Calculated properties

At the HSE06 level, interstitial H near the a-Y2O3/a-SiO2 interface (depth of 1.3 Å in amorphous SiO2 from interface 1, 1 O neighbor(s) in charge state +1, 1 Si neighbor(s) in charge state -1) (remark: one site in one model; this method missed its lab check) shows an isotropic H-1 hyperfine coupling constant of the atom with the largest spin density, charge state 0 of 1420.2 MHz.
According to HSE06, interstitial H near the interface of amorphous SiO2 on β-Ga2O3(010) (3.4 Å into the amorphous SiO2 from interface 1, bonded to 1 O at charge +1, bonded to 1 Si at charge -1) (remark: one site in one model; this method missed its lab check) has an isotropic H-1 hyperfine coupling constant of the atom with the largest spin density, charge state 0 of 1453.3 MHz.